[SevenNet-0 (machine-learned potential)] GaZnAu in P-62m: formation energy = -0.2 eV/atom
[r²SCAN] 4H-SiC in P63mc: formation energy = -0.4 eV/atom; vs lab value: formation enthalpy = -66.6 kJ/mol (4H)
[PBE+D3(BJ)] VHf2Se6 in C2/m: formation energy = -1.1 eV/atom
[MACE-MPA-0 (machine-learned potential)] CdSrAs2O7 in P-1: formation energy = -1.8 eV/atom